formula	space group	system	theory	remark	EA [eV]
PbCO2Cl	C2/m	(110) surface, 4.1 Å film	BLYP	-	3.42
Si2GeSn	No. 10	(100) surface, 20.0 Å film, hydrogen-capped	r2SCAN+rVV10	-	4.00
Sn2Si5C	No. 8	(010) surface, 3.9 Å film	r²SCAN	-	4.28
HgPF6Br	No. 1	2D sheet, 2 layers	HSE06+D3	doubtful	9.99
CsAgSnCl6	No. 149	(11-20) surface, 6.8 Å film	LDA	-	5.19
Rb2VSe5	C2	(001) surface, 14.8 Å film	r²SCAN	not the ground state	4.14
matlockite-type GdOCl	-	(100) surface, 9.7 Å film	r²SCAN	-	1.94
Ag2HgGeSe4	No. 121	(100) surface, 14.7 Å film	HSE	-	5.31